Calculated properties

Ca4AlGa3O10 in C2 / HSE06 (remark: doubtful: it includes the strain energy of another functional's geometry) / excess enthalpy over a mechanical mixture of Ima2 Ca2Ga2O5 and Ima2 Ca2Al2O5: -3.855 meV/atom